{"formula": "Sr-hardystonite (strontium zinc silicate)", "xc": "DFT (r2SCAN)", "r2SCAN-calculated ε_inf": 2.84}